DFT results

formula, symmetry, experimental value, theory, result
Sn3AsSe6, P2_1/m, -, r²SCAN+rVV10, As–Se nearest-neighbor distance 2.64 angstrom; Sn–Se nearest-neighbor distance 2.72 angstrom
ullmannite-type BiIrTe, -, "BiIrTe (mayingite, Pa-3): density 12.77 g/cm³ (from X-ray cell)", r2SCAN, modulus of rigidity (G) 74.6 GPa; elastic modulus 185 GPa; negative ratio of transverse to axial strain 0.24; volumetric mass density 12.4 g/cm3; K 120 GPa; universal elastic anisotropy (AU) 0.14
Rb2GdYS4, P-3m1, -, r²SCAN+rVV10, paramagnetic Curie temperature θp -11 K
Hf4NiGa, I422, -, r2SCAN, interband imaginary permittivity ε″ at 0.5 eV 110; interband imaginary permittivity ε″ at 0.75 eV 73; interband imaginary permittivity ε″ at 1 eV 52; interband imaginary permittivity ε″ at 1.25 eV 35; interband imaginary permittivity ε″ at 1.5 eV 24; interband imaginary permittivity ε″ at 2 eV 13
TaP2Se6, R3, -, r²SCAN+rVV10, interband imaginary permittivity ε″ at 3 eV 6.8; interband imaginary permittivity ε″ at 5 eV 8.1
RbEuAsS3, P21/c, -, r²SCAN+rVV10, modulus of rigidity (G) 13.5 GPa; elastic modulus 34.7 GPa; negative ratio of transverse to axial strain 0.29; volumetric mass density 4.32 g/cm3; K 26.2 GPa; universal elastic anisotropy (AU) 0.85
CsRbCuAs, P21/m, -, r²SCAN+rVV10, electron effective mass along [010] 0.29 m₀; electron effective mass at 9° from the a axis 0.45 m₀; electron effective mass me* at 9° from the (001) normal 0.57 m₀
Cu3(SeO3)2F2, C2/m, -, r²SCAN+rVV10, convex hull distance ΔE_hull 61 meV/atom; E_coh per atom 3.84 eV per atom; volumetric mass density 4.75 g/cm3
Na2ZrBr6, R-3, -, r²SCAN+rVV10, average Na Bader charge 0.87 e; average Zr Bader charge 2.29 e; average Br Bader charge -0.67 e
half-Heusler ScNiBi, -, -, r2SCAN, C11 188 GPa; C12 54.9 GPa; C44 57.6 GPa
SrMg2(PO4)2, P-3, -, r2SCAN, hole effective mass in the ab plane 27 m₀; effective mass of holes in the c direction 4.1 m₀
Ti4VAu3, P4/mmm, -, r2SCAN, N(EF) including spin-orbit coupling 0.90 per eV per atom
Cs2RhU3O12, R-3m, -, r2SCAN, effective mass of conduction electrons within the a–b plane 20 m₀; electron effective mass along c 11 m₀
SrIn6Sn, Cmmm, -, r2SCAN, plasma frequency 6.19 eV; √⟨v_F²⟩ 9.56 ×10⁵ m/s; bulk resistivity × electron mean free path 13.1 ×10⁻¹⁶ Ω m²; lowest free-carrier plasma energy 5.94 eV; ħω_p (max) 6.61 eV; resistivity–mean free path product along the best axis 11.2 ×10⁻¹⁶ Ω m²
LaPd2F11, I4/mcm, -, r2SCAN, formation enthalpy -2.3 eV per atom
Ti3CuAl3Ge2, P-62m, -, r2SCAN, reflectance (λ = 450 nm) 49 %; reflectance (λ = 550 nm) 48 %; reflectance (λ = 633 nm) 53 %; reflectance (λ = 650 nm) 54 %